Simulation summary

scheelite-type NaIO4 (I41/a) by DFT (r2SCAN) -> mean Bader charge (Na) 0.91 e, mean Bader charge (I) 3.41 e, mean Bader charge (O) -1.08 e
VAs (P6̄m2) by DFT (r2SCAN) -> mean Bader charge (V) 1.04 e, mean Bader charge (As) -1.04 e
LaCuAl (Pnma) by DFT (r2SCAN) -> mean Bader charge (La) 1.18 e, mean Bader charge (Cu) -1.43 e, mean Bader charge (Al) 0.25 e
AlPt₂ScCa (I4̄m2) by DFT (r2SCAN) -> mean Bader charge (Ca) 1.44 e, mean Bader charge (Sc) 1.57 e, mean Bader charge (Pt) -2.31 e, mean Bader charge (Al) 1.61 e
AlZn₂Pd₈ (C2/m) by DFT (r2SCAN) -> mean Bader charge (Pd) -0.36 e, mean Bader charge (Zn) 0.53 e, mean Bader charge (Al) 1.79 e
Au₄CuPd₇ (P1̄) by DFT (r2SCAN) -> mean Bader charge (Pd) 0.02 e, mean Bader charge (Cu) 0.34 e, mean Bader charge (Au) -0.12 e
C₁₆H₁₂Cl₂O₄ (P1̄) by r²SCAN+rVV10 -> mean Bader charge (C) 0.26 e, mean Bader charge (H) 0.09 e, mean Bader charge (O) -1.19 e, mean Bader charge (Cl) -0.23 e
Rh₄Co₃ (I4/mmm) by DFT (r2SCAN) -> mean Bader charge (Co) 0.26 e, mean Bader charge (Rh) -0.20 e
CrLiGe₂O₆ (P2₁/c) by r²SCAN+U -> mean Bader charge (Li) 0.91 e, mean Bader charge (Cr) 1.93 e, mean Bader charge (Ge) 2.49 e, mean Bader charge (O) -1.30 e
Zn₃MgBa₃ (Cmcm) by DFT (r2SCAN) -> mean Bader charge (Ba) 1.00 e, mean Bader charge (Mg) 0.78 e, mean Bader charge (Zn) -1.26 e
MnLi₂F₅ (C2/c) by r²SCAN+U -> mean Bader charge (Li) 0.92 e, mean Bader charge (Mn) 2.04 e, mean Bader charge (F) -0.78 e
Pd2PtAl (I4/mcm) by DFT (r2SCAN) -> mean Bader charge (Pd) -0.52 e, mean Bader charge (Pt) -1.03 e, mean Bader charge (Al) 2.07 e
Ca2CuSi2 (C2/m) by DFT (r2SCAN) -> mean Bader charge (Ca) 1.35 e, mean Bader charge (Cu) -0.46 e, mean Bader charge (Si) -1.12 e
K₃SrB₂O₆ (P3̄m1) by DFT (r2SCAN) -> mean Bader charge (K) 0.86 e, mean Bader charge (Sr) 1.65 e, mean Bader charge (B) 2.40 e, mean Bader charge (O) -1.50 e
BiTmRb₂S₄ (P2/m) by r²SCAN+rVV10 -> mean Bader charge (Rb) 0.80 e, mean Bader charge (Tm) 1.99 e, mean Bader charge (Bi) 1.39 e, mean Bader charge (S) -1.24 e
VNbSi₂As₂ (P4mm) by DFT (r2SCAN) -> mean Bader charge (Nb) 1.14 e, mean Bader charge (V) 1.04 e, mean Bader charge (Si) -0.38 e, mean Bader charge (As) -0.71 e
RuPuSrO₆ (P3̄1c) by r²SCAN+U -> mean Bader charge (Sr) 1.70 e, mean Bader charge (Pu) 2.59 e, mean Bader charge (Ru) 2.11 e, mean Bader charge (O) -1.07 e
Ga₃Ir₂Sr (Cmcm) by DFT (r2SCAN) -> mean Bader charge (Sr) 1.39 e, mean Bader charge (Ir) -1.15 e, mean Bader charge (Ga) 0.30 e
C₈H₆IN₃ (Pna2₁) by r²SCAN+rVV10 -> mean Bader charge (C) 0.13 e, mean Bader charge (H) 0.08 e, mean Bader charge (N) -0.59 e, mean Bader charge (I) 0.25 e
Rb3SmDy2S6 (C2/m) by r²SCAN+rVV10 -> mean Bader charge (Rb) 0.80 e, mean Bader charge (Sm) 1.96 e, mean Bader charge (Dy) 1.97 e, mean Bader charge (S) -1.38 e
PtNi₃Y₄ (Pmm2) by DFT (r2SCAN) -> mean Bader charge (Y) 1.56 e, mean Bader charge (Ni) -1.42 e, mean Bader charge (Pt) -1.99 e
FeCuYRaO₅ (P4mm) by r²SCAN+U -> mean Bader charge (Ra) 1.61 e, mean Bader charge (Y) 2.25 e, mean Bader charge (Cu) 1.08 e, mean Bader charge (Fe) 1.79 e, mean Bader charge (O) -1.35 e
PaNBr (R3̄m) by r²SCAN+rVV10 -> mean Bader charge (Pa) 2.31 e, mean Bader charge (N) -1.67 e, mean Bader charge (Br) -0.65 e
ordered SrGa₀.₅Al₃.₅ (P4̄m2) by DFT (r2SCAN) -> mean Bader charge (Sr) 1.34 e, mean Bader charge (Ga) -1.14 e, mean Bader charge (Al) -0.22 e